According to LAK on r²SCAN geometries, an O atom (bonded to 2 In and 1 Ga; 2.43 Å from the defect) at interstitial H (charge -1; as a hydroxyl; nearest metals Ga at 2.5 Å, In at 2.6 Å, Zn at 2.8 Å, Zn at 2.9 Å and In at 3.1 Å) in amorphous-phase InGaZnO4 (remark: such values missed their lab check; a learned potential made the glass; it may ionize in a larger cell; metals trap two of the electrons, and in HSE06 such forms are almost never as stable as charge +1) has a quadrupole coupling C_Q of ¹⁷O of 3.09 MHz.